Simulation summary

| crystal | space group | system | functional | remark | result |
|---|---|---|---|---|---|
| In2Ga3BP6 | Pmm2 | - | GGA-PBEsol | doubtful: the gap is so narrow that the bands may be inverted | mean electron mass 0.27 m_e |
| ScAl4Sb5 | I-4 | - | r2SCAN meta-GGA | - | volume 30.8 Å³/atom |
| LiIrS2 | P-3m1 | - | PET-OMat-S (machine-learned potential) | - | elastic constant C44 23.88 GPa; Poisson's ratio (Hill average) 0.282; longitudinal speed of sound in a polycrystal 4.336 km/s; transverse speed of sound in a polycrystal 2.390 km/s; elastic Debye temperature 314.0 K |
| NbRh5 | Cmmm | -2.4% biaxial strain in the (001) plane | HSE06 hybrid DFT | - | calculated band gap 0.00 eV |